Calculations on BaMn(CO3)F2 (P63/m) with r²SCAN+rVV10 yield a ρ_calc of 4.79 g cm⁻³, a decomposition energy (negative if stable) of -4 meV per atom and an E_coh of 5.67 eV atom⁻¹.
With GGA-PBE, we obtain for spinel CdAl2O4 (Fd-3m) a ρ_calc of 5.05 g cm⁻³, a decomposition energy (negative if stable) of 17 meV per atom and an E_coh of 5.28 eV atom⁻¹.
With r²SCAN, we obtain for TiTa2Be2 (P4/mbm, #127) a ρ_calc of 10.18 g cm⁻³, a decomposition energy (negative if stable) of 54 meV per atom, an E_coh of 5.77 eV atom⁻¹ and a DOS at the Fermi level of 0.62 per eV per atom.
With r²SCAN, we obtain for scheelite-type KLaMo2O8 (I-4, #82) a ρ_calc of 4.66 g cm⁻³, a decomposition energy (negative if stable) of -36 meV per atom and an E_coh of 5.87 eV atom⁻¹.
With r²SCAN+rVV10, we obtain for CsMn2AsS (Cmcm, #63) a ρ_calc of 4.65 g cm⁻³, a decomposition energy (negative if stable) of -41 meV per atom and an E_coh of 3.75 eV atom⁻¹.
With GGA-PBE, we obtain for HoV2Ru4Ge2 (P4/mmm, #123) a ρ_calc of 9.43 g cm⁻³, a decomposition energy (negative if stable) of -32 meV per atom and a DOS at the Fermi level of 0.52 per eV per atom.
With HSE, we obtain for Sm4Fe3GeO12 (P-1, #2) a ρ_calc of 7.40 g cm⁻³ and a decomposition energy (negative if stable) of 13 meV per atom.
Calculations on Sr3AgAu2Sb3 (P63/mmc) with r²SCAN yield a ρ_calc of 7.35 g cm⁻³, a decomposition energy (negative if stable) of 1 meV per atom and an E_coh of 3.50 eV atom⁻¹.
With r²SCAN+U, we obtain for MnMo2O7 (P63/m) a ρ_calc of 3.04 g cm⁻³ and a decomposition energy (negative if stable) of 29 meV per atom.
With r²SCAN+rVV10, we obtain for LaBiOSe2 (P21/m) a ρ_calc of 6.96 g cm⁻³, a decomposition energy (negative if stable) of -6 meV per atom and an E_coh of 4.95 eV atom⁻¹.
Calculations on La2Be2I (P63/mmc, #194) with GGA-PBE yield a ρ_calc of 5.47 g cm⁻³, a decomposition energy (negative if stable) of 70 meV per atom, an E_coh of 3.87 eV atom⁻¹ and a DOS at the Fermi level of 1.24 per eV per atom.
Calculations on Rb2TcOF4 (Cmcm, #63) with r²SCAN yield a ρ_calc of 3.93 g cm⁻³ and an E_coh of 4.38 eV atom⁻¹.
With GGA-PBE, we obtain for LuCuS2 (Pnma, #62) a ρ_calc of 6.28 g cm⁻³, a decomposition energy (negative if stable) of 6 meV per atom and an E_coh of 4.79 eV atom⁻¹.
With r²SCAN, we obtain for Zr2Cu8Be9 (R-3m, #166) a ρ_calc of 6.18 g cm⁻³, a decomposition energy (negative if stable) of -3 meV per atom, an E_coh of 4.24 eV atom⁻¹ and a DOS at the Fermi level of 0.28 per eV per atom.
With GGA-PBE, we obtain for Ag2BaGeS4 (I-42m, #121) a ρ_calc of 4.74 g cm⁻³, a decomposition energy (negative if stable) of -34 meV per atom and an E_coh of 3.65 eV atom⁻¹. Experimentally, it has a density of 4.898 g/cm³ (tetragonal, calculated from X-ray cell).
With r²SCAN+rVV10, we obtain for NbNI (Pmmn) a ρ_calc of 5.88 g cm⁻³, a decomposition energy (negative if stable) of 60 meV per atom, an E_coh of 5.29 eV atom⁻¹ and a DOS at the Fermi level of 0.26 per eV per atom.
Calculations on Sr3NiTaO7 (Cmcm, #63) with r²SCAN+U yield a ρ_calc of 6.50 g cm⁻³ and a decomposition energy (negative if stable) of 8 meV per atom.
With r²SCAN+rVV10, we obtain for Mn4SnTe2 (I4/mmm, #139) a ρ_calc of 5.49 g cm⁻³ and an E_coh of 3.47 eV atom⁻¹.
Calculations on SrCu2Si2 (I4/mmm, #139) with GGA-PBE yield a ρ_calc of 5.13 g cm⁻³, a decomposition energy (negative if stable) of -53 meV per atom, an E_coh of 3.92 eV atom⁻¹ and a DOS at the Fermi level of 0.33 per eV per atom.
Calculations on Li15Zn2Si3 (R-3m) with GGA-PBE yield a ρ_calc of 1.75 g cm⁻³, a decomposition energy (negative if stable) of 19 meV per atom, an E_coh of 2.20 eV atom⁻¹ and a DOS at the Fermi level of 0.23 per eV per atom.
Calculations on Cs4PtCN2 (C2/m, #12) (non-spin-polarized) with r²SCAN yield a ρ_calc of 4.62 g cm⁻³ and an E_coh of 3.59 eV atom⁻¹.
With r²SCAN+rVV10, we obtain for TlNbSe3 (P63mc, #186) a ρ_calc of 6.60 g cm⁻³, a decomposition energy (negative if stable) of 81 meV per atom, an E_coh of 4.14 eV atom⁻¹ and a DOS at the Fermi level of 0.13 per eV per atom.
With r²SCAN, we obtain for MgIn2Se4 (P21/m, #11) a ρ_calc of 4.80 g cm⁻³, a decomposition energy (negative if stable) of 26 meV per atom and an E_coh of 3.28 eV atom⁻¹.
With r²SCAN+U, we obtain for MgVO3 (P-1, #2) a ρ_calc of 4.09 g cm⁻³ and a decomposition energy (negative if stable) of 21 meV per atom.
With r²SCAN, we obtain for LiAlS2 (R-3m, #166) a ρ_calc of 2.56 g cm⁻³, a decomposition energy (negative if stable) of 71 meV per atom and an E_coh of 4.17 eV atom⁻¹.
Calculations on ZrTiGe (I4/mmm, #139) with r²SCAN yield a ρ_calc of 6.41 g cm⁻³, a decomposition energy (negative if stable) of -38 meV per atom, an E_coh of 5.58 eV atom⁻¹ and a DOS at the Fermi level of 0.45 per eV per atom.
Calculations on BaI2 (Pnma, #62) with GGA-PBE yield a ρ_calc of 3.64 g cm⁻³, a decomposition energy (negative if stable) of 32 meV per atom and an E_coh of 3.30 eV atom⁻¹. As measured, BaI2 (orthorhombic, Pnma) has a density of 5.15 g/cm³ (298 K).
With r²SCAN, we obtain for U4O4Te3 (I4/mmm, #139) a ρ_calc of 9.95 g cm⁻³, an E_coh of 6.20 eV atom⁻¹ and a DOS at the Fermi level of 0.27 per eV per atom.
Calculations on ScCo5 (F-43m) with r²SCAN yield a ρ_calc of 7.51 g cm⁻³, an E_coh of 4.70 eV atom⁻¹ and a DOS at the Fermi level of 0.866 per eV per atom.
Calculations on RbMoN2 (R-3m, #166) with GGA-PBE yield a ρ_calc of 6.23 g cm⁻³, a decomposition energy (negative if stable) of 381 meV per atom, an E_coh of 4.45 eV atom⁻¹ and a DOS at the Fermi level of 0.55 per eV per atom.
With r²SCAN+U, we obtain for CoMnFeO4 (P4122, #91) a ρ_calc of 5.22 g cm⁻³ and a decomposition energy (negative if stable) of 20 meV per atom.
Calculations on SrBeNCl (Cmce, #64) with r²SCAN yield a ρ_calc of 3.72 g cm⁻³, a decomposition energy (negative if stable) of -4 meV per atom and an E_coh of 4.76 eV atom⁻¹.